DFT results

HSE06 gives Cl6H3K2Na (C2/m, monoclinic) a mean distance from K to its 6 nearest neighbours of 3.178 Å and a mean distance from Na to its 6 nearest neighbours of 2.880 Å. r²SCAN predicts that Cs3KRb2S6 (Imm2) has a mean distance from K to its 6 nearest neighbours of 3.354 Å. r²SCAN predicts that Cs2I6KNa3 (Cm, monoclinic) has a mean distance from K to its 6 nearest neighbours of 3.488 Å and a mean distance from Na to its 6 nearest neighbours of 3.321 Å.